Crystal, Symmetry, System, Theory, Result
Ag (elemental silver), -, "(111) film, roughly 7 Å in thickness, outermost Ag sites occupied by Fe", DFT (PBE), average distance from each atom to its closest neighbor 2.781 angstrom; vertical height h between the lowest and highest atoms 4.415 angstrom; substituent–host nearest-neighbor distance in the film 2.781 angstrom
trigonal CdZnSeTe, "P3m1, No. 156", "(11-20) surface plane, t_film = 4.3 Å", DFT (PBE), average distance from each atom to its closest neighbor 2.517 angstrom; film thickness measured between the outermost atomic centers 3.088 angstrom; shortest nearest-neighbor distance 2.408 angstrom